Simulation summary

WTi₂B₂ (221) [P4/mbm] | DFT-r2SCAN | surface energy 3.43 J/m^2